DFT results

When a Pb_Ge center in AlCoGe (P4/nmm) (substitution level 1/8) is calculated with DFT-PBEsol, the substitution energy E_sub is 1.61 eV. When Zn₄HgTe₅ (Imm2) is calculated with HSE03, the calculated minimum vertical band gap is 1.372 eV. We ran rVV10 on an atomically thin sheet of MnSeF (P3m1) (4 monolayers) and found that its magnetic moment is 1.33 Bohr magnetons per atom. We ran DFT-PBEsol on Rh3CuZn2 (Cmmm) and found that its V/N is 13.0 Å³/atom. We ran DFT-HSE06 on a neutral O vacancy (site 1 of 3) in Hf3ZrO8 (C2/m) (36-atom cell) and found that its average outward displacement of the defect's nearest neighbors is -0.011 angstrom and its largest displacement of a host atom is 0.057 angstrom. When an As_S center in Cu₂Rb₂STe (Amm2) (substitution level 1/6) is calculated with DFT-HSE06, the calculated largest gap near EF is 1.176 eV, the calculated E_gap (HOMO-LUMO) is 1.160 eV, the total spin moment ms of the cell is 1 Bohr magnetons and the maximum local spin moment is 0.311 Bohr magnetons. When an Ag_Mg center in ZnMgSe₂ (I4̄2d) (substitution level 1/8) is calculated with MACE-MPA-0 (machine-learned potential), the substitution energy E_sub is 2.46 eV. When the (100) surface of Zr6MoRh (I4/mmm) (4.6 Å film) is calculated with DFT-PBEsol, the electronic DOS in a window of about ±0.2 eV centered on the Fermi energy is 1.114 states/eV per atom. When a Sb_Ge center (next to 2 Ge and 2 Sn) in SnGe (P4̄m2) (substitution level 1/16) is calculated with MACE-MPA-0 (machine-learned potential), the substitution energy E_sub is 0.12 eV. When a N_O center (next to 1 Cd and 3 Zn) in Zn₄CdO₅ (I4̄) (substitution level 1/15) is calculated with DFT-HSE06, the substitution energy E_sub is 4.87 eV. We ran WC on BeCd2SeTe2 (I-4m2) and found that its calculated largest gap near EF is 0.863 eV and its calculated E_gap (HOMO-LUMO) is 0.863 eV. We ran HLE17 on Co substituting for Ru in ZrRuIrAl (F-43m) (1 in 8) and found that its total spin moment ms of the cell is 1.05 Bohr magnetons and its maximum local spin moment is 1.463 Bohr magnetons. We ran MACE-MPA-0 (machine-learned potential) on the (001) facet of LuGdO₃ (Pnma) (11.2-Å-thick slab) and found that its γ_surf is 1.35 J m-2. When Rh₃W (P6₃/mmc) is calculated with vdW-DF-cx, the electronic DOS in a window of about ±0.4 eV centered on the Fermi energy is 0.718 states/eV per atom. When a sheet of InSiTe3 (P-31m) (1 layer) is calculated with r2SCAN+D3(BJ), the ionization potential is 5.48 eV. When the (11-20) surface of YScSe2 (R3m) (9.6 Å film) is calculated with DFT (LDA), the calculated bandgap energy is 0.00 eV. When a K_Sr center (next to 5 F and 4 O) in MnSr₂O₃F (P4/nmm) (doped with 12.5% potassium) is calculated with DFT-r2SCAN (remark: not the ground state), the a is 3.815 angstrom, the lattice parameter c is 13.15 angstrom, the mean distance between the dopant and its 9 nearest neighbours is 2.697 angstrom and the relative change in volume per atom is -0.999 %. We ran DFT-PBEsol on a Pt_As× center in Pt₅YAs (P4/mmm) (28-atom cell, μi = μi(pure element)) and found that its ΔEf is 2.01 eV. When a sheet of Hf5S7Se3 is calculated with DFT-HSE06, the EA is 4.82 eV. When WMo₅Nb₂ (Immm) is calculated with MACE-MPA-0 (machine-learned potential), the transverse sound velocity vt of the polycrystalline aggregate is 3.156 km s⁻¹ and the Debye characteristic temperature from elastic data is 415.8 K. When the (010) facet of CrNbTe₅ (P2₁/m) (5.7-Å-thick slab) is calculated with DFT-r2SCAN, the EA is 4.45 eV. We ran DFT-PBEsol on an Ir_Zn× center in ZnIrFe₂ (Cmmm) (32-atom cell, μi = μi(pure element)) and found that its ΔEf is 0.07 eV. When Zr3Pt2PdAlIn2 (Amm2) is calculated with r2SCAN+rVV10 (remark: doubtful: it includes the strain energy of another functional's geometry), the formation energy from the elements is -0.94 eV atom⁻¹. When the (110) surface of Hf2MoPd (P4/mmm) (7.0 Å film) is calculated with vdW-DF-cx (remark: doubtful: it includes the strain energy of another functional's geometry), the γ_surf is 2.53 J m-2.